Simulation summary

Compound	System	Functional	Shortest bond from adsorbate N to surface Zr [Å]	Largest change in N-N bond length on adsorption [Å]
N2 adsorbed on hydroxylated monoclinic ZrO2(-111), with 4.5 bridging OH per nm²	coverage 0.75 per nm², intact	r²SCAN+rVV10	2.64	0.000